| Crystal | Space group | Method | Result |
|---|---|---|---|
| Hf3SSe5 | R3 | r2SCAN+D3(BJ)+SOC | direction-averaged hole mass mh (harmonic mean) 0.326 m0 |
| Ta5MoCN5 | P3m1 | SevenNet-0 (machine-learned potential) | elastic stiffness constant C44 98.10 GPa; Hill-averaged Poisson ratio 0.323; vL (polycrystal) 5.936 km s⁻¹; isotropic aggregate VS 3.038 km s⁻¹; Debye temperature from elastic constants 456.5 K |